Simulation summary

crystal	symmetry	case	method	remark	result
Zn3MgS2TeSe	Pm	-	PBEsol	-	conduction-band effective mass 0.15 m0
NiCo2Nb3Si3	P3m1	[0001] axis strained uniaxially by +2%	r2SCAN	-	strain averaged over the two transverse directions -0.606 %
Sr3NiN2O	P4/mmm	+0.75% biaxial strain in the (001) plane	r2SCAN	-	a 3.808 Å; c-axis lattice parameter 8.777 Å; crystal density 4.769 g/cm³; average nearest-neighbor distance ⟨d_NN⟩ 2.209 Å; d_min(N–first shell) 1.748 Å; largest N–ligand distance in the first coordination shell 1.748 Å
HoSe	I4/mmm	+2% uniaxial strain along [100]	PBEsol	doubtful: the result may have an error that comes from the set-up or the analysis	d_min(Ho–first shell) 2.873 Å